| crystal | method | formation enthalpy [eV/atom] |
|---|---|---|
| L10 FeNi | PBEsol | -0.05 |